DFT results

According to r2SCAN, Pd4CoCu3O8 in R-3m has a magnetic moment of 0.31 μB/atom.

At the PBEsol+U level, tetragonal cobalt(II) tantalate (CoTa2O6) in P4_2/mnm, no. 136 shows a magnetic moment of 0.33 μB/atom.

According to PBEsol+SOC, RbFeGaF6 in P312 has a magnetic moment of 0.44 μB/atom.

At the LDA level, tetragonal Ge3 Mo1 Ru4 in I4/mmm, no. 139 shows a magnetic moment of 0.14 μB/atom.